Computed values

| formula | case | functional | remark | Bader charge of the reacting Si atom at the transition state [e] | Bader charge of the reacting C atom at the transition state [e] | Bader charge of the reacting H atom at the transition state [e] |
|---|---|---|---|---|---|---|
| α-cristobalite SiO2(101) terminated by 4.9 non-geminal single silanol groups per nm² | reaction O-SiMe2(NMe2)* + H2O2 → O-SiMe(NMe2)(OMe)* + H2O (oxidant's insertion; following O-H* + SiMe2(NMe2)2 → O-SiMe2(NMe2)* + HNMe2; the grafted Si is bonded to one O of the surface), 1.63 nm² cell | r2SCAN+rVV10 | a structure isn't fully relaxed | 3.10 | -0.34 | 0.62 |